First-principles data

## YLiAu₄ [R3m]
DFT-HSE06 results
remark: doubtful: it includes the strain energy of another functional's geometry
ΔHf: -0.61 eV/atom